Computed values

- amorphous phase of In-Ga-Zn-O with 1:3:6 cation stoichiometry, O vacancy (charge +1; the missing O was bonded to 1 In, 1 Ga and 1 Zn; nearest metals In at 2.1 Å, Ga at 2.2 Å, Zn at 2.4 Å, Zn at 3.2 Å and Ga at 3.2 Å): r2SCAN (remark: not checked against measurements; a learned potential made the glass; it may ionize in a larger cell; this form is never the stable one in HSE06) root-mean-square width of the entire electron spin resonance spectrum arising from indium, gallium and hydrogen hyperfine interactions 459.8 mT, residual In, Ga and H hyperfine-induced ESR width without the dominant nucleus (SD of the full spectrum about its centre) 32.7 mT, spin participation number divided by the number of atoms in the cell (N ≈ 150) 0.044
- a-InGaZnO4 at a low density of 5.24 g/cm³, interstitial H (charge 0; as H on metal; nearest metals Zn at 1.7 Å, Zn at 2.3 Å, Zn at 2.9 Å, Ga at 3.1 Å and In at 3.4 Å): HSE06 on r2SCAN geometries (remark: not checked against measurements; a learned potential made the glass; this form is never the stable one in HSE06) root-mean-square width of the entire electron spin resonance spectrum arising from indium, gallium and hydrogen hyperfine interactions 20.1 mT, residual In, Ga and H hyperfine-induced ESR width without the dominant nucleus (SD of the full spectrum about its centre) 3.9 mT, spin participation number divided by the number of atoms in the cell (N ≈ 170) 0.027
- amorphous In-Ga-Zn oxide (In:Ga:Zn = 1:1:2), O vacancy holding one H (charge 0; as H on metal; the missing O was bonded to 2 Ga and 1 Zn; nearest metals Ga at 1.9 Å, Zn at 2.5 Å, Ga at 2.7 Å, Zn at 3.1 Å and Zn at 3.2 Å): r2SCAN (remark: not checked against measurements; a learned potential made the glass; this form is never the stable one in HSE06) root-mean-square width of the entire electron spin resonance spectrum arising from indium, gallium and hydrogen hyperfine interactions 83.1 mT, residual In, Ga and H hyperfine-induced ESR width without the dominant nucleus (SD of the full spectrum about its centre) 5.8 mT, spin participation number divided by the number of atoms in the cell (N ≈ 160) 0.030
- amorphous Ga-Zn-O with Ga:Zn = 5:1, O vacancy holding one H (charge 0; as H on metal; the missing O was bonded to 3 Ga; nearest metals Ga at 1.8 Å, Ga at 1.9 Å, Ga at 2.3 Å, Ga at 2.9 Å and Ga at 3.3 Å): LAK on r2SCAN geometries (remark: not checked against measurements; a learned potential made the glass; this form is never the stable one in HSE06) root-mean-square width of the entire electron spin resonance spectrum arising from indium, gallium and hydrogen hyperfine interactions 70.9 mT, residual In, Ga and H hyperfine-induced ESR width without the dominant nucleus (SD of the full spectrum about its centre) 23.8 mT, spin participation number divided by the number of atoms in the cell (N ≈ 170) 0.043
- amorphous In-Ga-O with In:Ga = 1:5, O vacancy holding one H (charge 0; as H on metal; the missing O was bonded to 3 Ga; nearest metals Ga at 1.6 Å, Ga at 1.9 Å, Ga at 2.3 Å, Ga at 3.4 Å and Ga at 3.6 Å): LAK on r2SCAN geometries (remark: not checked against measurements; a learned potential made the glass; this form is never the stable one in HSE06) root-mean-square width of the entire electron spin resonance spectrum arising from indium, gallium and hydrogen hyperfine interactions 131.9 mT, residual In, Ga and H hyperfine-induced ESR width without the dominant nucleus (SD of the full spectrum about its centre) 7.1 mT, spin participation number divided by the number of atoms in the cell (N ≈ 180) 0.023
- amorphous Ga-Zn-O with Ga:Zn = 1:5, O vacancy (charge +1; the missing O was bonded to 1 Ga and 2 Zn; nearest metals Zn at 1.5 Å, Zn at 1.8 Å, Ga at 2.9 Å, Zn at 3.0 Å and Zn at 3.5 Å): HSE06 on r2SCAN geometries (remark: not checked against measurements; a learned potential made the glass; it may ionize in a larger cell; this form is never the stable one in HSE06) root-mean-square width of the entire electron spin resonance spectrum arising from indium, gallium and hydrogen hyperfine interactions 7.4 mT, residual In, Ga and H hyperfine-induced ESR width without the dominant nucleus (SD of the full spectrum about its centre) 2.9 mT, spin participation number divided by the number of atoms in the cell (N ≈ 150) 0.044
- amorphous In-Ga oxide (In:Ga = 1:1), O vacancy (charge +1; the missing O was bonded to 1 In and 2 Ga; nearest metals In at 1.5 Å, Ga at 1.8 Å, Ga at 3.5 Å, Ga at 3.5 Å and In at 3.5 Å): LAK on r2SCAN geometries (remark: not checked against measurements; a learned potential made the glass; this form is never the stable one in HSE06) root-mean-square width of the entire electron spin resonance spectrum arising from indium, gallium and hydrogen hyperfine interactions 241.0 mT, residual In, Ga and H hyperfine-induced ESR width without the dominant nucleus (SD of the full spectrum about its centre) 22.1 mT, spin participation number divided by the number of atoms in the cell (N ≈ 180) 0.045
- amorphous Ga-Zn-O with Ga:Zn = 2:1, interstitial H (charge 0; with a neutral H atom or a hole on O): LAK on r2SCAN geometries (remark: not checked against measurements; a learned potential made the glass; such forms are almost never the stable ones; some sites aren't minima in HSE06) site-averaged root-mean-square width of the overall ESR hyperfine envelope from In, Ga and H nuclei (4 sites) 14.5 mT, rms width of the whole ESR spectrum from In, Ga and H hyperfine splittings (smallest of 4 sites) 7.7 mT, largest overall EPR linewidth (standard deviation) from In, Ga and H hyperfine interactions across 4 sites 17.0 mT, site-to-site scatter (1σ, 4 sites) in the standard deviation of the entire EPR pattern arising from In, Ga and H hyperfine interactions 4.6 mT
- amorphous phase of In-Ga-Zn-O with 5:1:3 cation stoichiometry, interstitial H (charge 0; as H on metal; nearest metals Zn at 1.7 Å, In at 2.2 Å, Zn at 2.6 Å, Ga at 3.0 Å and Ga at 3.2 Å): r2SCAN (remark: not checked against measurements; a learned potential made the glass; the structure isn't a minimum in HSE06; this form is never the stable one in HSE06) root-mean-square width of the entire electron spin resonance spectrum arising from indium, gallium and hydrogen hyperfine interactions 20.8 mT, residual In, Ga and H hyperfine-induced ESR width without the dominant nucleus (SD of the full spectrum about its centre) 14.0 mT, spin participation number divided by the number of atoms in the cell (N ≈ 170) 0.039
- amorphous phase of In-Ga-Zn-O with 2:1:3 cation stoichiometry, interstitial H (charge 0; as H on metal; nearest metals Zn at 1.6 Å, Zn at 1.7 Å, Zn at 1.9 Å, Zn at 3.2 Å and Zn at 3.2 Å): HSE06 on r2SCAN geometries (remark: not checked against measurements; a learned potential made the glass; the structure isn't a minimum in HSE06; this form is never the stable one in HSE06) root-mean-square width of the entire electron spin resonance spectrum arising from indium, gallium and hydrogen hyperfine interactions 14.9 mT, residual In, Ga and H hyperfine-induced ESR width without the dominant nucleus (SD of the full spectrum about its centre) 10.9 mT, spin participation number divided by the number of atoms in the cell (N ≈ 160) 0.055
- amorphous In-Zn oxide (In:Zn = 2:1), O vacancy (charge +1; the missing O was bonded to 3 In; nearest metals In at 1.9 Å, In at 2.1 Å, In at 2.2 Å, Zn at 3.5 Å and Zn at 3.6 Å): r2SCAN (remark: not checked against measurements; a learned potential made the glass; the structure isn't a minimum in HSE06; it may ionize in a larger cell; this form is never the stable one in HSE06) root-mean-square width of the entire electron spin resonance spectrum arising from indium, gallium and hydrogen hyperfine interactions 214.2 mT, residual In, Ga and H hyperfine-induced ESR width without the dominant nucleus (SD of the full spectrum about its centre) 66.2 mT, spin participation number divided by the number of atoms in the cell (N ≈ 170) 0.084
- In2O3 with an amorphous structure, O vacancy (charge +1; the missing O was bonded to 4 In; nearest metals In at 1.9 Å, In at 2.2 Å, In at 2.2 Å, In at 2.7 Å and In at 4.0 Å): HSE06 on r2SCAN geometries (remark: not checked against measurements; a learned potential made the glass; it may ionize in a larger cell; this form is never the stable one in HSE06) root-mean-square width of the entire electron spin resonance spectrum arising from indium, gallium and hydrogen hyperfine interactions 386.5 mT, residual In, Ga and H hyperfine-induced ESR width without the dominant nucleus (SD of the full spectrum about its centre) 28.9 mT, spin participation number divided by the number of atoms in the cell (N ≈ 180) 0.037
- amorphous phase of In-Ga-Zn-O with 5:1:6 cation stoichiometry, interstitial H (charge 0; as H on metal; nearest metals Zn at 1.7 Å, Zn at 1.7 Å, In at 3.0 Å, Ga at 3.3 Å and Zn at 3.7 Å): LAK on r2SCAN geometries (remark: not checked against measurements; a learned potential made the glass; the structure isn't a minimum in HSE06; this form is never the stable one in HSE06) root-mean-square width of the entire electron spin resonance spectrum arising from indium, gallium and hydrogen hyperfine interactions 11.2 mT, residual In, Ga and H hyperfine-induced ESR width without the dominant nucleus (SD of the full spectrum about its centre) 6.1 mT, spin participation number divided by the number of atoms in the cell (N ≈ 160) 0.064
- amorphous phase of In-Ga-Zn-O with 1:2:1 cation stoichiometry, interstitial H (charge 0; as H on metal; nearest metals Ga at 1.7 Å, Ga at 2.7 Å, In at 2.9 Å, Ga at 3.0 Å and Ga at 3.1 Å): HSE06 on r2SCAN geometries (remark: not checked against measurements; a learned potential made the glass; this form is never the stable one in HSE06) root-mean-square width of the entire electron spin resonance spectrum arising from indium, gallium and hydrogen hyperfine interactions 21.6 mT, residual In, Ga and H hyperfine-induced ESR width without the dominant nucleus (SD of the full spectrum about its centre) 12.4 mT, spin participation number divided by the number of atoms in the cell (N ≈ 170) 0.026
- amorphous phase of In-Ga-Zn-O with 2:3:1 cation stoichiometry, O vacancy (charge +1; the missing O was bonded to 2 In and 1 Ga; nearest metals In at 1.7 Å, Ga at 1.8 Å, In at 2.5 Å, Ga at 2.9 Å and Zn at 3.0 Å): HSE06 on r2SCAN geometries (remark: not checked against measurements; a learned potential made the glass; this form is never the stable one in HSE06) root-mean-square width of the entire electron spin resonance spectrum arising from indium, gallium and hydrogen hyperfine interactions 236.0 mT, residual In, Ga and H hyperfine-induced ESR width without the dominant nucleus (SD of the full spectrum about its centre) 28.6 mT, spin participation number divided by the number of atoms in the cell (N ≈ 170) 0.047
- amorphous In-Ga-Zn oxide (In:Ga:Zn = 4:1:1), O vacancy (charge +1; the missing O was bonded to 3 In and 2 Zn; nearest metals In at 2.4 Å, Zn at 2.4 Å, In at 2.5 Å, Zn at 2.5 Å and In at 2.6 Å): LAK on r2SCAN geometries (remark: not checked against measurements; a learned potential made the glass; it may ionize in a larger cell; this form is never the stable one in HSE06) root-mean-square width of the entire electron spin resonance spectrum arising from indium, gallium and hydrogen hyperfine interactions 403.2 mT, residual In, Ga and H hyperfine-induced ESR width without the dominant nucleus (SD of the full spectrum about its centre) 24.2 mT, spin participation number divided by the number of atoms in the cell (N ≈ 170) 0.045